First-principles data

| Formula | Symmetry | Theory | Mean first-shell distance ⟨R⟩ for the O site [angstrom] |
|---|---|---|---|
| MnPO$_{3}$ | #12 | rev-vdW-DF2 | 1.562 |
| SnPO3 | P21/c | DFT-PBE | 1.545 |
| MgHgO10 | C2/m | PBE+D3(BJ) | 1.552 |